Formula & Space group & Functional & Result \\
\hline
monoclinic Ti₅NbN₆ & C2/m & r²SCAN & (ρλ)_max (worst transport axis) 7.31 ×10⁻¹⁶ Ω m² \\
La4BiAsSe2 & P2/m & r2SCAN+rVV10 & (ρλ)_max (worst transport axis) 27.2 ×10⁻¹⁶ Ω m² \\
Mg2PtSn2 & C2/m & r²SCAN & (ρλ)_max (worst transport axis) 27.1 ×10⁻¹⁶ Ω m² \\
tetragonal Ti₂WSn & P4/mmm & r²SCAN & (ρλ)_max (worst transport axis) 27.8 ×10⁻¹⁶ Ω m² \\
YZr2Al & Cmcm & r²SCAN & (ρλ)_max (worst transport axis) 24.7 ×10⁻¹⁶ Ω m² \\
monoclinic WRu₂Pt₄ & C2/m & r²SCAN & (ρλ)_max (worst transport axis) 10.3 ×10⁻¹⁶ Ω m² \\
Mg2Fe3Ge4 & Fmmm & r²SCAN & (ρλ)_max (worst transport axis) 53.2 ×10⁻¹⁶ Ω m² \\
tetragonal CsAgCl₃ & I4/mmm & r2SCAN+rVV10 & (ρλ)_max (worst transport axis) 105 ×10⁻¹⁶ Ω m² \\
orthorhombic ScPd₂Sb & Pmmn & r²SCAN & (ρλ)_max (worst transport axis) 86.1 ×10⁻¹⁶ Ω m² \\
tetragonal CaTi₄Rh₅ & P4/mmm & r²SCAN & (ρλ)_max (worst transport axis) 57.5 ×10⁻¹⁶ Ω m² \\
tetragonal V₅Si₂P & I4/mcm & r²SCAN & (ρλ)_max (worst transport axis) 11.5 ×10⁻¹⁶ Ω m² \\
hexagonal Co₃Rh & P6₃/mmc & r²SCAN & (ρλ)_max (worst transport axis) 10.9 ×10⁻¹⁶ Ω m²; spin polarisation of the current 34 % \\